r2SCAN gives MnP-type NiSi with W substituted on Ni sites at the (110) twin boundary (Ni substitutional site, 2.7 Å off the boundary plane, 1 solute/0.68 nm²) (remark: not checked against measurements) a segregation energy from substitutional solution in the NiSi bulk (negative when the solute is bound) of -0.21 eV.